tungsten disulphide (WS2), freestanding sheet, bilayer, 180° twist, S on top of W; PBE+D3(BJ); IP 5.28 eV